Simulation summary

Rh5BaSb3 (Cmcm) by DFT-r2SCAN → bulk elastic modulus 127 GPa
Hf6RuSb2 (P-62m), (10-10) surface by the study of adsorption in HSE06 (starting from r2SCAN's structures) → adsorption energy E_ads of H at the HSE06 level -1.455 eV
W2Si (Fddd) by DFT-r2SCAN → elongation of the equilibrium morphology 1.05, flatness of the equilibrium crystal shape 1.02, Wulff area fraction of the main facet family 25.9 %, weighted surface energy of the Wulff shape 2.75 J/m^2, E_form (5 nm NP) 0.149 eV/atom, sphericity of the equilibrium crystal shape 0.96
Li2CaO2 (P-3m1) by an estimate of Eu²⁺'s light (r2SCAN+U ΔSCF and a learned potential's force constants, scaled to measurement) → estimated E_em(Eu²⁺, 5d → 4f) 1.75 eV
PtZrGe2 (103) surface (P4/nmm) by DFT-r2SCAN → work function Φ 4.55 eV
Ca2SbH (P4/nmm) by r2SCAN+rVV10 → effective mass of electrons 0.51 m0
calcite lutetium borate by DFT-HSE06 → N_v*K* (electrons, HSE06) 1, HSE06 electron effective mass along the lightest direction 0.46 m0, HSE06 electron effective mass along the heaviest direction 0.50 m0, minimum vertical separation between the two lowest conduction bands near the CBM (HSE06) 1.32 eV, assured Fermi surface complexity factor for electrons from HSE06 1, assured electron density-of-states effective mass (HSE06) 0.48 m0
Pt2Ir (P-3m1), neutral Ir vacancy (V_Ir) by DFT-r2SCAN → vacancy-induced change in total magnetic moment 0.00 Bohr magnetons
Nb7Ta (I4/mmm) by DFT-r2SCAN → cell volume per atom 18.0 Å³/atom
Pb2GeTeSe2 (11-20) surface (P3m1) by DFT-r2SCAN → non-dissociative CH4 adsorption energy with the r2SCAN functional -0.09 eV
Sc2ZrCo (Pnma), (010) surface, no spin by DFT-r2SCAN → work function Φ 2.95 eV
ZnCu2SiTe2S2 (Fmm2) by r2SCAN+rVV10 → formation energy from the elements -0.37 eV/atom
AuNb4 (Fmmm) by DFT-r2SCAN → bulk elastic modulus 177 GPa
orthorhombic MgGeN2 (Pna21) by DFT-r2SCAN → density ρ 4.41 g/cm³, energy relative to competing phases -257 meV atom⁻¹, E_coh 4.51 eV/atom [experimental value: density 4.41 g/cm³ (X-ray density, X-ray powder diffraction)]
NiMgSi2 (P2_1/m), germanium dissolved at low concentration by DFT-r2SCAN → E_sol(Ge) 0.03 eV, dissolution energy of germanium at saturation 0.53 eV, Ge-induced volume change per dopant atom 2.3 Å3
perovskite-type Rh3ScB (221) surface by r2SCAN+rVV10 → work function Φ 4.50 eV
Al4Sb3As (P-43m) by r2SCAN+rVV10 → formation energy from the elements -0.30 eV/atom
SnCdSc (I4/mmm) by r2SCAN+rVV10 → cell volume per atom 22.5 Å³/atom
Sr2HfS4 (Pbca), (001) surface by DFT-r2SCAN → surface energy γ 0.44 J/m^2
Sn2MgLa (I-42m), compare: mixture by DFT-PBEsol → volume V from the PBE functional revised for solids (PBEsol) 26.51 Å³/atom, formation energy calculated with the PBEsol functional -0.613 eV/atom
GaPt3La2Si4 (130) surface (Ibam) by DFT-r2SCAN → surface energy γ 1.28 J/m^2
GaS2 (P-1) by DFT-HSE06 → calculated E_gap 2.17 eV
InBi3Te6 (R3m) by r2SCAN+rVV10 → density ρ 7.35 g/cm³, energy relative to competing phases 11 meV atom⁻¹, E_coh 2.83 eV/atom
NaFeMo2O8 (C2/c) by r2SCAN+U → cell volume per atom 14.8 Å³/atom